According to SevenNet-0 (machine-learned potential), ReK<sub>2</sub>I<sub>3</sub>Cl<sub>3</sub> (Fmm2, #42) (remark: doubtful: the cell and its end members may not have kept one structure) has an energy of mixing from K2ReI6 and K2ReCl6 in the Fm-3m structure of 13.53 meV/atom.
At the SevenNet-0 (machine-learned potential) level, ReK<sub>2</sub>I<sub>4</sub>Cl<sub>2</sub> (I4/mmm, #139) (remark: doubtful: the cell and its end members may not have kept one structure) shows an energy of mixing from K2ReI6 and K2ReCl6 in the Fm-3m structure of 7.529 meV/atom.